First-principles data

Within PBEsol, Mg_Na in sodium zinc hydride NaZnH₃ (space group No. 221) (site fraction 1/8) is found to have a density of states within about 0.4 eV of the Fermi energy of 0.040 states/eV per atom.

V_Mg⁰ in ordered Mg₀.₇₅Zn₀.₂₅O (space group No. 221) (calculated in a cell of 32 atoms) was studied in PBE (remark: doubtful: the moment doesn't fit the electron count, so bands are partly filled on this k-mesh), where its calculated widest gap in the density of states around E_F equals 2.694 eV and its calculated energy separation between the highest filled and lowest empty states equals 0.000 eV.

Within PBEsol, N substituting for O (site 2 of 4) in HfZr3O8 (space group P-4m2) (12.5% N) is found to have a net spin magnetisation per cell of 1 μB and a largest single-site spin moment (m_max) of 0.510 μB.

Within MACE-MPA-0 (machine-learned potential), the (0001) surface plane of alpha-quartz SiO₂ (space group No. 154) (10.9 Å slab) is found to have a surface energy σ of 2.20 J/m2. Measurements on SiO2 (quartz, P3121) find a mean surface energy of 0.78 J/m² (powder).